a-HfO2 slab with 6.7 surface OH per nm², reaction O-H* + HfCp(NMe2)3 → O-Hf(C5H5)(NMe2)2* + HNMe2 (HfCp(NMe2)3 = (cyclopentadienyl)tris(dimethylamido)hafnium) at a full inhibitor layer of ethanethiol (bound by EtSH + OH* → C2H5S* + H2O; 3.3 per nm²), less one molecule per cell,, 1.19 nm² cell, gas at 10 Pa by transition-state theory on rev-vdW-DF2//r²SCAN+rVV10 (remark: not checked against measurements; a lower path may exist; a spectator ligand has slipped on or left its metal; one patch of a glass that a learned potential made; with estimated vibrations) => log10 of the site-normalized net reaction rate in s⁻¹ at 150 °C, with competing channels neglected -12.4, log10 of the site-normalized net reaction rate in s⁻¹ at 250 °C, with competing channels neglected -11.4, log10 of the site-normalized net reaction rate in s⁻¹ at 350 °C, with competing channels neglected -10.7